compound  symmetry  system  method  wavenumber of the lowest-lying optical phonon at the Brillouin zone centre (negative if imaginary) [cm-1]
orthorhombic Ru₅Al₂In  No. 65  -  PET-OMat-S (machine-learned potential)  81.69
monoclinic Au₈Zn₂Mg  No. 12  -  PET-MAD-S 1.6 (machine-learned potential)  34.91
monoclinic C₄H₃N₃  No. 7  1.5 GPa  r2SCAN+D3(BJ)  73.40
monoclinic Cu₂HgPbS₃Se  No. 8  -  PET-OMAD-S (machine-learned potential)  42.68
rhombohedral CrVF₆  No. 148  -  PET-OMat-S (machine-learned potential)  112.0
Sc4As3P  Pm-3m  -  PET-OMat-S (machine-learned potential)  107.1
W3GaC2  P63/mmc  -  HSE06  36.77
tetragonal V₅Mo₂  No. 139  -  PET-OMat-S (machine-learned potential)  60.26
orthorhombic Sc₃InS₆  No. 36  -  PET-MAD-S 1.6 (machine-learned potential)  62.21
tetragonal VPt₇Ge₂  No. 139  -  MACE-MPA-0 (machine-learned potential)  55.04
tetragonal MnFe₄Al₃  No. 123  -  PBEsol  132.8
rhombohedral CaZrN₂  No. 166  -  LDA  153.2
rhombohedral Mg₂Hg₃Zn₂Se₇  No. 160  -  SevenNet-0 (machine-learned potential)  13.98
tetragonal Ti₃Co₅  No. 123  -  PET-OMat-S (machine-learned potential)  89.57
rhombohedral Pd₃Se₂  No. 155  -  HSE06  114.4
monoclinic C₃₈H₂₂  No. 14  -  PET-MAD-S 1.6+D3(BJ) (machine-learned potential)  30.70
orthorhombic ScNbO₄  No. 65  -  r2SCAN  -126.6
tetragonal GaAlS₂  No. 140  -  MACE-MPA-0 (machine-learned potential)  -94.25
tetragonal Ba₅AgZn₄  No. 123  -  PET-MAD-S 1.6 (machine-learned potential)  19.84
orthorhombic Ga₃Al₃N₅Sb  No. 25  -  SevenNet-0 (machine-learned potential)  36.44
Ge2ZrSnO6  Pm  -  SevenNet-l3i5 (machine-learned potential)  -220.4
orthorhombic K₂CdGe  No. 63  -  LDA  55.64
hexagonal Pd₂Si₃  No. 194  -  HSE06  -28.20
tetragonal TaNbZn₆  No. 123  -  SevenNet-l3i5 (machine-learned potential)  78.84
tetragonal Sr₆SiGeO₂  No. 123  -  HSE06  55.53
rhombohedral LaPdCuCd  No. 160  -  PET-OMat-S (machine-learned potential)  66.18
MgIr2Ge2  Pmmn  -  PET-MAD-S 1.6 (machine-learned potential)  17.59
trigonal AgAuNiIn  No. 156  -  PET-OMat-S (machine-learned potential)  49.57
hexagonal CaRuO₃  No. 194  -  SevenNet-l3i5 (machine-learned potential)  -233.7
tetragonal Fe₃Al₅  No. 123  -  PET-OMat-S (machine-learned potential)  131.9
orthorhombic SrCaCuP₂  No. 36  -  PET-MAD-S 1.6 (machine-learned potential)  71.10
triclinic C₁₀H₂F₄O₂S  No. 2  2 GPa  HSE06+D3(BJ)  58.01